Calculated properties

At the HSE06 level, orthorhombic Cs2PbTe2 (cesium lead telluride) (Ibam) ((001) biaxial strain, ε = +2.4%) (remark: doubtful) shows an effective mass of electrons of 1.32 m0.
According to HSE06, K2TaSBr5 (I4mm) (remark: doubtful) has an effective mass of electrons of 1.22 m0.
According to r2SCAN+SOC, orthorhombic PbZrO3 (lead zirconium oxide) (Amm2) (under uniaxial strain of -0.75% in the [001] direction) has an effective mass of electrons of 0.39 m0.
According to LDA, rhombohedral CuGaSi2O6 (R3) ((0001) biaxial strain, ε = +2%) has an effective mass of electrons of 0.37 m0.
According to r2SCAN, monoclinic Na2LaInSe4 (sodium lanthanum indium selenide) (P2/m) has an effective mass of electrons of 0.17 m0.
According to HSE06, monoclinic Li4CoSn2S7 (lithium cobalt tin sulfide) (C2) (remark: doubtful) has an effective mass of electrons of 1.10 m0.
At the PBEsol level, orthorhombic Ba2ZnS3 (barium zinc sulfide) (Pnma) ((001) biaxial strain, ε = +0.8%) shows an effective mass of electrons of 0.56 m0.
At the PBEsol level, trigonal Cs2NaTa3O9 (cesium sodium tantalum oxide) (P-3m1) (remark: doubtful: the result may have an error that comes from the set-up or the analysis) shows an effective mass of electrons of 0.42 m0.
At the PBEsol level, trigonal RbCaSbCl6 (P312) shows an effective mass of electrons of 1.17 m0.
According to vdW-DF3-opt2, monoclinic CuAg2VS3Se (Cm) (remark: doubtful) has an effective mass of electrons of 1.95 m0.
According to optB86b-vdW, tetragonal YScAl2N4 (yttrium scandium aluminum nitride) (I-4m2) (remark: doubtful) has an effective mass of electrons of 0.37 m0.
At the HSE06 level, Hf2FePdP2 (P-4m2) shows an effective mass of electrons of 0.34 m0.
At the rev-vdW-DF2 level, monoclinic HfRe2S3Se2Te (Cm) (-2.4% equibiaxial strain in (001), other strain components zero) shows an effective mass of electrons of 1.09 m0.
According to r2SCAN+rVV10, tetragonal Li2Bi2ZrO4Se2 (I4/mmm) has an effective mass of electrons of 0.35 m0.
According to r2SCAN, rhombohedral Cd3Zn2Se2Te3 (R3m) ([1-100]–[0001] shear strain: +6.75%) has an effective mass of electrons of 0.10 m0.
According to HSE06, rhombohedral KLi2LaCl6 (potassium lithium lanthanum chloride) (R3) (remark: doubtful) has an effective mass of electrons of 4.51 m0.
At the PBEsol level, rhombohedral UCdO4 ((0001) biaxial strain, ε = +4.5%) (remark: doubtful) shows an effective mass of electrons of 4.18 m0.
At the LDA level, delafossite CuAlO2 (R-3m) (-1% uniaxial strain along [0001]) shows an effective mass of electrons of 0.76 m0.
At the PBEsol level, LiAlTe2 (I-42d) (on the lattice of LiGaTe2) shows an effective mass of electrons of 0.38 m0.
At the optB88-vdW level, tetragonal Y2O2Te (I4/mmm) ((110) biaxial strain, ε = -1%) (remark: doubtful) shows an effective mass of electrons of 2.09 m0.
At the PBEsol level, orthorhombic ordered Sc0.2Al0.8N (Immm) (-3.6% equibiaxial strain in (001), other strain components zero) shows an effective mass of electrons of 0.44 m0.
At the HSEsol level, C2H4N4 (P21/c) (at 0.5 GPa) shows an effective mass of electrons of 1.06 m0.
According to TASK, monoclinic ordered GeTe0.5S1.5 (C2) (under uniaxial strain of -1% in the [010] direction) has an effective mass of electrons of 0.91 m0.
According to rev-vdW-DF2, hexagonal BaAl2Ga2O7 (barium aluminum gallium oxide) (P63/m) (at p = 4.5 GPa) has an effective mass of electrons of 0.37 m0.
According to r2SCAN, HgZn4SeTe4 (Cm) (at 6 GPa) has an effective mass of electrons of 0.11 m0.
According to HSE06+D3, triclinic C6H4FNO2 (P-1) (at p = 1.5 GPa) has an effective mass of electrons of 1.99 m0.
According to PBEsol, orthorhombic Cs4Ca2Cl4IBr3 (Amm2) (under uniaxial strain of -0.5% in the [010] direction) has an effective mass of electrons of 0.36 m0.
At the SCAN level, cubic NaPbCoH6 (sodium lead cobalt hydride) (F-43m) shows an effective mass of electrons of 0.62 m0.
At the r2SCAN level, Li2SnTe3 (Cm) (Cm order) (remark: doubtful) shows an effective mass of electrons of 0.31 m0.
According to r2SCAN+rVV10, monoclinic C28H22O2S4 (P21/c) (at p = 0.5 GPa) has an effective mass of electrons of 2.48 m0.
At the PBEsol level, orthorhombic In2AlSb3 (indium aluminum antimonide) (Imm2) (remark: doubtful: the gap is so narrow that the bands may be inverted) shows an effective mass of electrons of 0.02 m0.
According to r2SCAN+rVV10, Mo2O2ICl7 (P1) has an effective mass of electrons of 1.44 m0.